| formula | symmetry | functional | formation energy [eV/atom] |
|---|---|---|---|
| orthorhombic LuNiAl₄ | #63 | PBE | -0.5 |
| tetragonal Tl₂FeGaO₄ | #82 | r2SCAN+rVV10 | -1.4 |
| tetragonal Bi₂NbBr₂ | #139 | PBE | -0.4 |
| triclinic Co₃Sb₂O₆ | #2 | r2SCAN+U | -1.2 |
| CsAgSiCl6 | P-1 | r2SCAN+rVV10 | -1.5 |
| orthorhombic MgMnCl₄ | #18 | r2SCAN+U | -1.9 |
| trigonal LiPbGaF₆ | #149 | r2SCANh | -2.9 |
| SbTeCl | P3m1 | r2SCAN+rVV10 | -0.6 |